compound; space group; method; V/N [Å³ per atom]
ScVTe2; P-3m1; r2SCAN+rVV10; 24
triclinic MoMn3As3; P-1, No. 2; r2SCAN+rVV10; 17